Computed values

1. NH-decorated O vacancy near the interface of monoclinic HfO₂(001) on an amorphous SiO₂ layer, located in the monoclinic-phase HfO₂, 0.7 Å off interface #1: hybrid DFT (HSE06) (remark: one site in one model; shallow levels aren't counted; the passivant doesn't stay bonded at the defect; the defect moves or rebonds away from this site; includes a wider rearrangement of the stack; a more oxidized form may be more stable) lowest-energy charge state with the Fermi level at the valence-band maximum of monoclinic HfO₂ 6 e, q_stable (EF at CBM of m-HfO₂) -2 e